Within HSE06 hybrid DFT, BAs3O6 (P1) is found to have an atomic volume of 20.0 A^3/atom.
Li4Ba6Sr6Ag2Sc6Hf3O24Te6 (Immm) was studied in r2SCAN meta-GGA, where its shear modulus equals 58 GPa and its Young's modulus E equals 143 GPa.
Within r2SCAN+U, CuZn3B6O13 (Cm) is found to have a crystallographic density Dx of 4.26 g/cm^3 and a signed distance to the hull of all other phases (positive above) of 25 meV/atom.
Within r2SCAN+rVV10, Mg6Zn4In3Te14 (magnesium zinc indium telluride) (P-3m1) is found to have an atomic volume of 31.0 A^3/atom.
Within r2SCAN meta-GGA, the (112) surface of CoCuZn2Sb2 (I-42d) (remark: on the Zn side of (112), nearest to Co) is found to have a r2SCAN H2(g) dissociative chemisorption barrier of 0.09 eV and a r2SCAN TS energy for H2 dissociation relative to the gas-phase molecule and clean surface of 0.09 eV.
Within r2SCAN meta-GGA, Sc5Zr10HgB28Bi (P3m1) is found to have an E_f of -0.96 eV per atom.
Within r2SCAN meta-GGA, ThGeTe (I4/mmm) is found to have an atomic volume of 27.4 A^3/atom.
Within r2SCAN meta-GGA, Ru7Nb3O20 (ruthenium niobium oxide) (Cmmm) is found to have a calculated energy band gap of 0.00 eV.
Pb2ZnSi2O7 (P4_2/mnm) was studied in HSE06 hybrid DFT, where its calculated energy band gap equals 4.27 eV.
Within HSE06 hybrid DFT, Cs2GeTe3 (C2/m) is found to have an E_f of -0.78 eV per atom.
kesterite CZSiS(110) surface was studied in r2SCAN meta-GGA, where its surface energy per unit area equals 0.71 J m⁻².
K2Na6Mg7ZnH24 (R-3) was studied in r2SCAN meta-GGA, where its E_f equals -0.28 eV per atom.
intermetallic NaScMg2Hf2 (P-6m2) was studied in r2SCAN+rVV10, where its atomic volume equals 23.8 A^3/atom.
Hg2Zr8N7 (mercury zirconium nitride) (P-3m1) was studied in r2SCAN meta-GGA, where its net magnetization equals 0.00 Bohr magnetons per atom.
Within r2SCAN meta-GGA, Mn3Al4 (Immm) is found to have a shear modulus of 65 GPa and a Young's modulus E of 150 GPa.
Within r2SCAN+rVV10, Rb3Al3TiO8 (Pnma) is found to have an E_f of -2.96 eV per atom.